Simulation summary

Formula, Symmetry, System, measured, Functional, Remark, Electron affinity (EA) [eV]
STeW, Cm, "two-dimensional crystal, 1L", -, PBE+D3(BJ), doubtful, 3.22
monoclinic O2Zr(010) slab, P2_1/c, t_film = 10.4 Å, O2Zr (phase not stated): electron affinity = 2.5 eV, HSE06@PBE, -, 1.32